Calculated properties

Compound & Space group & Case & Theory & Distance from H to each of its 4th through 6th closest Si neighbors [angstrom] & H–Si stretching force constant for the 4th to 6th nearest Si atoms [eV/Å²] & Distance from H to each of its 3rd to 5th closest N neighbors [angstrom] & H–N stretching force constant for the 3rd to 5th nearest N atoms [eV/Å²] \\
\hline
beta-silicon nitride & P6$_{3}$/m, #176 & H interstitial, in the q = +1 charge state & DFT-PBEsol & 2.43 & 2.3 & 2.47 & -0.2 \\